DFT-PBEsol gives Bi3AlO6 (space group R3, #146) an average volume per atom of 14.0 Å3/atom.
PBE+U predicts that CsMnP3O9 (space group P-6c2, #188) has an average volume per atom of 15.7 Å3/atom.
PET-MAD-S 1.6 (machine-learned potential) gives Sc2InN3 (space group P-3m1) (+1.2% biaxial strain in the (0001) plane) an average volume per atom of 11.9 Å3/atom.
DFT-PBE predicts that Li2Ag3F6 (space group C2/m, #12) has an average volume per atom of 12.9 Å3/atom.